DFT results

Ti3Co3GeSi2 (P-6); TPSS; electronic DOS in a window of about ±0.2 eV centered on the Fermi energy: 0.747 states/eV per atom
CaNiN (P4_2/mmc); DFT (r2SCAN); electronic DOS in a window of about ±0.2 eV centered on the Fermi energy: 0.448 states/eV per atom; Voigt–Reuss–Hill shear modulus: 58.96 GPa; Young's modulus (Voigt–Reuss–Hill average): 151.4 GPa; C11: 313.1 GPa; C12: 55.64 GPa; C13: 56.79 GPa
YFe2GeP (I4mm), -2.4% uniaxial strain along [110]; DFT-LDA; electronic DOS in a window of about ±0.2 eV centered on the Fermi energy: 0.626 states/eV per atom
ZrSnPtTe6 (Cm); DFT (PBEsol); electronic DOS in a window of about ±0.2 eV centered on the Fermi energy: 0.329 states/eV per atom
NiCuSn (Imma), at a pressure of 4.5 GPa; v2-sregTM; electronic DOS in a window of about ±0.2 eV centered on the Fermi energy: 0.541 states/eV per atom
Pd2AuTe6 (P-31m); hybrid DFT (HSE06); electronic DOS in a window of about ±0.2 eV centered on the Fermi energy: 0.448 states/eV per atom
Ta2SnSe4 (Imm2), (100) biaxial strain, ε∥ = +3.6%, ε⊥ = 0; DFT (PBEsol); electronic DOS in a window of about ±0.2 eV centered on the Fermi energy: 0.390 states/eV per atom; energy relative to the unstrained structure: 20.63 meV atom⁻¹; half-trace of the in-plane stress tensor (compression negative): 3.708 GPa
Ag4Co (Ibam), ε_[100] = -0.75%, uniaxial; DFT (PBEsol); electronic DOS in a window of about ±0.2 eV centered on the Fermi energy: 0.722 states/eV per atom; spin polarisation near the Fermi level: -58.53 %; max. atomic spin moment ms: 1.655 μB; energy relative to the unstrained structure: 0.127 meV atom⁻¹; tension-positive uniaxial stress: -0.372 GPa